r2SCAN predicts that Ta$_{2}$Pd$_{3}$Ag (space group P4mm, no. 99) has a crystal density of 13.58 g/cm3, a ⟨d$_{NN}$⟩ of 2.742 angstrom, a unit-cell parameter a of 3.367 angstrom, a c lattice constant of 8.511 angstrom and a mean distance between the tantalum site and the 10 closest atoms of 2.783 angstrom.
HSE06 predicts that SiC (space group C2/m, no. 12) has a unit-cell parameter a of 10.11 angstrom, a length of lattice vector b of 3.085 angstrom, a c lattice constant of 5.574 angstrom, a crystal density of 3.105 g/cm3, a ⟨d$_{NN}$⟩ of 1.750 angstrom and a conventional unit-cell parameter β of 99.17 degrees. When SiC (phase not stated) is measured, the density is 3.2 g/cm³ (fibre).